Computed values

α-cristobalite SiO2(101) with 4.9 single silanols per nm², reaction O-AlMe(OiPr)* + H2O → O-AlMe(OH)* + iPrOH (co-reactant's ligand exchange; following O-H* + AlMe2(OiPr) → O-AlMe(OiPr)* + CH4; the grafted Al is bonded to one O and one OH of the surface), 1.63 nm² cell | r2SCAN+rVV10 | calculated thin-slab band gap with surface states for the starting surface 5.28 eV | calculated band gap E$_g$ of the thin slab with surface states at the transition-state geometry 5.92 eV | calculated thin-slab E$_g$ including surface states after reaction and desorption of any gaseous byproduct 5.51 eV